Compound, Case, Theory, Remark, "q(E_F = E_VBM), GaAs [e]", Lowest-energy charge state with the Fermi level at the GaAs CBM [e]
an As vacancy near the interface of Al2O3 on Ga-terminated GaAs(001), "1.7 Å into the GaAs from interface 1, the upper cation-terminated (001) face of GaAs against Al2O3, at a site bonded to 4 Ga", TASK, one site in one model; shallow levels aren't counted; the defect moves or rebonds away from this site; includes a wider rearrangement of the stack; a lower state of another sort isn't counted, 1, -3
an As vacancy near the interface of HfO2 on GaAs(110), "0.9 Å into the GaAs from interface 1, the upper (110) face of GaAs against HfO2, at a site bonded to 3 Ga + 1 Hf", HISS, one site in one model; shallow levels aren't counted; includes a wider rearrangement of the stack; the defect moves or rebonds away from this site, 1, -3